tetragonal PbTiO3, Na interstitial, atoms exchanged with reservoirs of the pure elements by rev-vdW-DF2 with HSE06 band edges (remark: a lower state may be missing; not checked against measurements) → formation energy with the Fermi level at midgap 0.64 eV, most stable charge state with the Fermi level at midgap 1 e
the gas-phase dissociative ionization e⁻ + CH3CF=CH2 → CH3CCH2 + F⁺ + 2 e⁻, parent molecule: 2-fluoropropene by PBE0-D3(BJ)//ωB97X-D3(BJ) → thermodynamic threshold (T = 0 K) 22.65 eV
wurtzite GaN [P63mc], Sb on Ga's site, in its lowest form at each charge by DFT-HSE06 (remark: not checked against measurements) → minimum principal component of the elastic dipole tensor for q = 0 (positive = expansive) 11.1 eV, intermediate eigenvalue of the elastic dipole tensor in charge state 0 (positive for lattice expansion) 11.1 eV, highest principal component of the elastic dipole tensor, P_max (charge state 0, positive for expansion of the host) 19.9 eV
gas-phase reaction SiMe3(NHEt) → SiHMe3 + HN=CHMe by ωB97M-V//PBE0-D3(BJ) (remark: not checked against measurements) → H_TS − H_reactants at 298 K, single step 326.3 kJ/mol, Gibbs free energy of activation at 298 K and 1 bar (one step) 332 kJ/mol, Gibbs free energy of activation at 500 K and 1 bar (one step) 335 kJ/mol, Gibbs free energy of activation at 700 K and 1 bar (one step) 338 kJ/mol
NaCl-type SnAs by RPBE (remark: not checked against measurements; the phonons aren't converged) → ρλ at constant λ 9.84 ×10⁻¹⁶ Ω m²
clean α-Al2O3(0001), etch step *Al + *OH + HF(g) → *Al-F + H2O(g) (HF turning OH into H2O; once the site has reacted with 1 HF), cell area 1.37 nm² by HSE06-D3(BJ)//r2SCAN+rVV10 (remark: not checked against measurements; a barrierless path may exist; a higher saddle may lie on the way; a lower path may exist; a surface atom is also pulled from its site; the saddle covers only a later part of the step; the saddle covers only part of the step) → barrier for the reverse step, starting from the adsorbed products 0.86 eV
Al replacing Si in the TiN(001) / a-SiO2 / TiN(001) stack with 1.7 O atoms per nm² in excess, distance to the outermost electrode plane 2.1 Å, interface 1, neighbours: 1 N, 3 O, sheet density 8.6×10¹³ cm⁻² by LAK (remark: one site in one model; only its sign was checked against measurements) → Δφ_bn (positive if EWF rises) 0.31 eV
clean (0001) facet of Ru, pentakis(dimethylamido)tantalum adsorbed on a full inhibitor layer of acetic acid (bound by AcOH → C2H3O2* + ½ H2; 7.6 per nm²), supercell area of 1.57 nm² by r2SCAN+rVV10 (remark: not checked against measurements) → E_ads of the molecule (negative = bound) -0.62 eV
gaseous CH2Br2⁺, doublet, rearranged, cation of: dibromomethane by ωB97X-D3(BJ) → minimum C-H distance 1.085 Å, minimum C-Br distance 1.918 Å
an adlayer of CH3CH(CH2)CH3 on Al-terminated Al3Ta(110), 1.4 nm² cell by rev-vdW-DF2 (remark: not checked against measurements) → adsorbate formation energy averaged over the layer, 0.7 nm⁻², with chemical potentials set by CH4(g) and H2(g) 2.12 eV, adsorbate formation energy averaged over the layer, 1.4 nm⁻², with chemical potentials set by CH4(g) and H2(g) 2.05 eV, adsorbate formation energy averaged over the layer, 2.2 nm⁻², with chemical potentials set by CH4(g) and H2(g) 2.09 eV, adsorbate formation energy averaged over the layer, 2.9 nm⁻², with chemical potentials set by CH4(g) and H2(g) 2.08 eV, adsorbate formation energy averaged over the layer, 3.6 nm⁻², with chemical potentials set by CH4(g) and H2(g) 2.10 eV, adsorbate formation energy averaged over the layer, 4.3 nm⁻², with chemical potentials set by CH4(g) and H2(g) 2.17 eV
adsorbed CCHCHC(CH)CHC on Rh(111) by rev-vdW-DF2 (remark: this method missed its lab check) → formation energy ΔE_f with respect to gaseous CH4 and H2 6.98 eV
hafnon (HfSiO4), H interstitial, charge 0, spin 1/2, about C2 symmetry, nucleus: O with 1 Si at 1.64 Å and 2 Hf at 2.12 to 2.29 Å, 1.92 Å from the atom with the most spin, mean of 2 alike by r2SCAN on HSE06 geometries (remark: this charge is never the stable one) → ¹⁷O quadrupole coupling constant -2.50 MHz, site spin magnetisation (Voronoi-cell integration) 0.115 electrons